| Crystal | Space group | System | Method | Remark | Result |
|---|---|---|---|---|---|
| Y4Zn3Sn(10-10) slab | R-3m | 4.4 Å film | DFT (PBEsol) | - | surface energy 1.22 J/m² |
| La3AgSnS7 | P63 | Br_S defect (site 3 of 3), 1 in 28 | SevenNet-0 (machine-learned potential) | - | substitution energy -0.37 eV |
| RhCoZnAl(110) slab | F-43m | 4.1 Å film | r2SCAN meta-GGA | - | mean distance to the nearest neighbour 2.531 Å; distance between the film's outermost nuclei 2.618 Å; shortest distance between two atoms 2.516 Å |
| MnCoP6 | C2/m | P_Co^{×} defect, 32-atom cell | PBEsol+DMFT | - | largest lasting moment of a d shell in the paramagnet 1.934 μB; largest instantaneous moment of a d shell 2.443 μB |
| Ca2Pt4NiGe3 | P-4m2 | - | HSE06 hybrid DFT | - | density of states within about 0.4 eV of the Fermi level 0.446 states/eV per atom |
| B4PAsSb2 | R3m | (11-20) surface, 8.7 Å film | vdW-DF2 | - | ionization potential 5.27 eV |
| Sc3Al3N2O6 | C2/m | V_Sc^{×} defect (6-fold site), 28-atom cell, from the pure elements | HSE06 hybrid DFT | - | formation energy 10.37 eV |
| TiIrCoSi(110) slab | F-43m | 4.2 Å film | r²SCAN+SOC | not the ground state | work function 4.28 eV |
| BaPdAuGe2 | Cmme | Sr_Ba defect, 1 in 6 | HSE06 hybrid DFT | - | substitution energy -0.05 eV |
| SnZnS2 | Cm | sheet, 1 layer | GW (G₀W₀@PBE) | - | computed band gap 3.52 eV |
| Pb2SeTe | I41/amd | - | r2SCAN meta-GGA | - | lattice constant a 6.378 Å; lattice constant c 12.69 Å; density 7.987 g/cm³; mean distance to the nearest neighbour 3.089 Å; mean distance from Pb to its 6 nearest neighbours 3.185 Å |
| BaCaZn2Ge2(11-20) slab | P-3m1 | 8.7 Å film | r2SCAN meta-GGA | doubtful: the gap is so narrow that the bands may be crossed or inverted | computed band gap 0.10 eV |
| HfAu4Ga | Cmmm | (100) surface, 4.9 Å film | HSE12s | doubtful: it includes the strain energy of another functional's geometry | surface energy 0.96 J/m² |
| ZrNbO4(001) slab | C2/m | 12.8 Å film | MACE-MPA-0 (machine-learned potential) | - | surface energy 0.55 J/m² |
| TiMo3Te8 | Pmm2 | V_Mo^{×} defect (site 3 of 3), 24-atom cell | HISS | - | density of states within about 0.4 eV of the Fermi level 0.283 states/eV per atom |
| YPdZn4 | F-43m | Cu_Pd defect, 1 in 4 | HSE12s | - | density of states within about 0.4 eV of the Fermi level 0.423 states/eV per atom |
| La2O | P4/mmm | V_La^{×} defect (14-fold site), 24-atom cell, La-rich | r²SCAN+rVV10 | - | formation energy 2.06 eV |
| VNbO4(001) slab | P2/c | 5.0 Å film | MACE-MPA-0 (machine-learned potential) | - | surface energy 0.97 J/m² |
| FrCoF3 | P63/mmc | - | HSE06 hybrid DFT | - | computed widest gap near the Fermi level 3.766 eV; computed gap between filled and empty levels 3.766 eV; largest spin moment on one atom 2.716 μB |
| HgAl2SnO6 | R-3 | - | HSE06 hybrid DFT | - | formation energy -2.05 eV per atom |
| CrAlF6(11-20) slab | R-3 | 12.4 Å film | HSE06 hybrid DFT | - | ionization potential 10.13 eV |
| Mg5Rh4In | P4/mmm | Mg_i^{×} defect, 40-atom cell, from the pure elements | optB88-vdW | doubtful: it includes the strain energy of another functional's geometry | formation energy 3.68 eV |
| Ti6CuTe2(10-10) slab | P-62m | 18.3 Å film | r2SCAN meta-GGA | - | surface energy 1.42 J/m² |
| TaW3Se6Te2 | P-6m2 | Nb_W defect (next to 3 Se and 3 Te), 1 in 9 | optB88-vdW | - | density of states within about 0.4 eV of the Fermi level 0.349 states/eV per atom |
| La2Zn5Sn | P21/m | La_i^{×} defect, 32-atom cell, from the pure elements | OFR2 | doubtful: it includes the strain energy of another functional's geometry | formation energy 0.35 eV |
| Hf2TiN | Immm | - | MS0 | - | density of states within about 0.2 eV of the Fermi level 0.530 states/eV per atom; mean Fermi velocity 3.616 10⁵ m/s |
| Ir4Ni | R-3m | Ag_Ni defect, 1 in 7 | r²SCAN+rVV10 | - | substitution energy 1.02 eV |
| SrHg3 | P63/mmc | Ba_Sr defect, 16.7% Ba | optB88-vdW | - | density of states within about 0.4 eV of the Fermi level 0.533 states/eV per atom |
| CsCl-type VTc(110) slab | - | 10.6 Å film | HSE06 hybrid DFT | doubtful: it includes the strain energy of another functional's geometry | surface energy 3.44 J/m² |
| Mn3Au4(110) slab | I4/mmm | 4.7 Å film | DFT (PBEsol) | not the ground state | surface energy 1.15 J/m² |
| nickel molybdate (NiMoO4) | Cmcm | (110) slab, 4.7 Å film | HISS | - | net magnetic moment 0.33 μB per atom |
| Ta6NbN7 | Amm2 | - | DFT (PBEsol) | - | density of states within about 0.4 eV of the Fermi level 0.075 states/eV per atom |